Calculated properties

Within LAK on r²SCAN geometries, an O atom (bonded to 3 In and 1 Zn at 1.95 to 2.26 Å) in amorphous In-Ga-Zn oxide (In:Ga:Zn = 3:1:2) (defect-free, quenched sample 2) (remark: such values missed their lab check; a learned potential made the glass) is found to have a C_Q (e²qQ/h) of ¹⁷O of 2.53 MHz.